Relaxed structures from a DFT study of a Si dangling bond (backed by three O) near the interface of SiO2 on Si0.5Ge0.5(001) strained to Si

They can include metastable forms and reference structures, such as a clean host or a free molecule. Learned potentials proposed many of the starting structures, and made any amorphous part.

A reaction's end (Ge44H7O69SSi89, net moment 1 μB), relaxed in HSE06:
210
Lattice="10.8886 0 0 0 10.8886 0 0.5626 0.159 30.5215" pbc="T T T"
O 2.874 8.161 0.146
O 8.381 2.682 0.267
Si 4.416 4.17 0.646
Si 1.698 7.094 0.6
Si 3.944 9.32 0.637
Si 1.341 1.236 0.71
Si 7.286 1.558 0.771
Si 9.456 3.79 0.848
Si 7.526 7.36 0.778
Si 9.162 9.122 0.754
Si 2.809 5.406 1.878
Ge 5.634 8.231 1.949
Si 8.327 5.503 2.011
Ge 0.152 8.243 1.98
Si 2.815 10.869 2.017
Ge 5.731 2.813 2.065
Si 8.283 10.831 2.119
Ge 0.116 2.627 2.174
Ge 4.215 6.771 3.315
Ge 4.224 1.393 3.363
Si 1.545 4.083 3.394
Ge 9.725 6.8 3.44
Si 1.502 9.555 3.45
Si 7.036 4.17 3.487
Si 6.89 9.558 3.487
Ge 9.626 1.27 3.564
Si 2.896 2.77 4.792
Ge 5.564 5.441 4.839
Si 2.889 8.178 4.753
Si 8.315 8.2 4.798
Si 8.332 2.771 4.862
Ge 0.185 5.396 4.854
Ge 0.151 10.815 4.937
Ge 5.54 10.904 4.872
Ge 1.559 1.388 6.229
Si 4.202 4.087 6.241
Ge 1.582 6.815 6.22
Ge 6.984 6.83 6.228
Si 4.165 9.516 6.223
Ge 6.973 1.397 6.251
Si 9.675 4.071 6.262
Si 9.617 9.489 6.278
Si 2.88 5.423 7.647
Si 8.311 5.41 7.62
Ge 0.158 8.17 7.641
Ge 5.586 8.219 7.637
Si 2.849 10.855 7.629
Si 8.298 10.868 7.647
Ge 0.169 2.747 7.67
Ge 5.594 2.777 7.658
Ge 4.19 1.36 9.016
Ge 9.659 6.768 9.032
Si 1.52 9.529 9.045
Ge 9.643 1.352 9.068
Si 1.559 4.084 9.057
Si 6.995 4.098 9.059
Ge 4.213 6.813 9.062
Si 6.959 9.552 9.056
Si 2.897 2.747 10.444
Si 8.308 8.172 10.392
Ge 5.562 10.895 10.449
Si 8.312 2.758 10.472
Ge 5.614 5.421 10.47
Ge 11.043 5.386 10.455
Si 2.861 8.212 10.451
Ge 11.034 10.843 10.475
Ge 1.573 1.357 11.85
Ge 1.549 6.783 11.849
Si 9.604 9.48 11.813
Ge 6.923 1.405 11.878
Si 4.23 4.074 11.862
Si 9.67 4.068 11.88
Ge 7.017 6.817 11.867
Si 4.175 9.575 11.854
Ge 10.963 8.119 13.211
Ge 5.591 8.247 13.194
Si 8.23 10.8 13.169
Ge 11.078 2.728 13.256
Si 2.921 5.412 13.25
Si 8.35 5.416 13.281
Si 2.873 10.888 13.32
Ge 5.566 2.797 13.37
Ge 9.619 1.243 14.494
Si 1.601 4.073 14.644
Ge 4.277 6.849 14.62
Si 1.467 9.446 14.554
Si 7.029 4.147 14.734
Si 6.923 9.536 14.665
Ge 4.177 1.395 14.819
Ge 9.645 6.777 14.759
Si 8.385 2.655 15.946
Si 10.94 10.715 15.861
Si 2.809 8.165 15.96
Ge 11.137 5.378 16.079
Ge 5.827 5.707 16.113
Si 8.261 8.227 16.079
Si 3.02 2.991 16.213
Ge 5.629 10.886 16.165
O 1.076 0.869 16.595
Si 10.085 3.6 17.231
Si 4.237 4.596 17.345
Si 3.989 9.602 17.341
Si 7.33 1.165 17.403
Si 1.836 6.574 17.384
Si 9.439 9.741 17.358
Si 0.808 1.995 17.725
O 2.297 2.651 17.699
Ge 6.949 7.169 17.779
O 3.075 5.629 17.892
O 8.424 10.927 17.893
H 3.077 10.553 18.034
O 5.032 3.972 18.621
H 9.635 4.009 18.573
O 6.83 2.019 18.699
O 1.112 7.197 18.701
O 10.004 8.946 18.679
Si 5.333 8.543 18.873
O 0.354 1.216 19.067
Si 6.332 3.399 19.377
O 7.551 4.476 19.444
Si 10.648 7.663 19.439
O 9.606 6.411 19.476
Si 8.027 6.024 19.672
O 5.941 9.82 19.725
O 4.715 7.515 19.999
Si 10.936 1.214 20.647
O 5.848 3.078 20.866
O 11.067 8.135 20.927
O 9.345 1.138 20.989
O 0.662 2.574 21.225
Si 5.652 10.369 21.226
O 4.673 0.758 21.287
O 7.775 6.329 21.261
O 0.723 10.76 21.269
O 3.26 2.921 21.501
Si 4.546 7.633 21.607
Si 4.726 2.314 21.729
O 7.06 10.836 21.838
O 1.605 4.922 21.92
Si 10.956 9.419 21.9
O 3.028 7.234 21.983
O 4.935 9.151 22.026
Si 8.608 0.22 22.114
Si 1.802 3.308 22.086
O 9.379 9.689 22.154
O 5.505 6.615 22.4
Si 7.001 6.091 22.671
Si 2.336 6.043 22.824
O 6.999 4.53 23.119
O 5.213 2.528 23.257
O 0.798 9.131 23.307
O 8.749 0.948 23.541
O 1.585 2.785 23.598
O 3.484 5.237 23.626
O 1.335 6.65 23.926
O 7.597 6.942 23.913
H 4.985 10.804 24.029
Si 6.215 3.488 24.09
H 2.016 3.233 24.33
Si 0.613 7.992 24.439
O 9.951 7.673 24.611
O 7.218 2.55 24.932
Si 8.128 1.217 24.997
H 1.866 0.391 25.105
O 5.36 4.354 25.158
Si 3.946 5.12 25.157
Si 8.548 7.199 25.195
O 7.264 10.807 25.466
O 2.779 4.219 25.837
O 4.082 6.583 25.811
S 2.989 10.934 25.758
O 1.185 8.469 25.858
O 9.372 1.493 25.989
O 8.735 5.815 26.028
O 8.002 8.369 26.183
O 5.492 8.829 26.227
Si 6.93 9.56 26.446
O 0.778 2.736 26.693
Si 4.559 7.682 26.898
Si 2.064 9.384 26.856
Si 10.176 2.266 27.149
Si 2.061 3.603 27.145
O 9.361 3.628 27.512
Si 8.979 5.208 27.509
O 3.249 8.449 27.476
O 3.136 2.683 27.91
O 5.324 4.177 27.937
O 6.933 10.186 27.947
O 5.382 6.858 28.034
O 1.088 9.954 28.014
O 1.64 4.833 28.091
O 10.19 6.05 28.209
O 5.399 1.475 28.272
O 7.61 5.407 28.336
O 10.36 1.188 28.351
Si 4.604 2.853 28.547
Si 6.027 5.484 28.608
Si 6.175 0.253 29.012
Si 0.591 5.563 29.069
Si 11.047 10.777 29.051
O 9.951 9.769 29.702
O 1.407 6.749 29.803
O 5.117 10.234 29.839
H 7.795 7.277 29.871
O 7.258 0.939 29.987
O 4.48 3.154 30.133
O 10.926 4.493 30.133
O 5.767 5.42 30.212
O 1.018 0.358 30.327
H 2.525 2.316 30.288
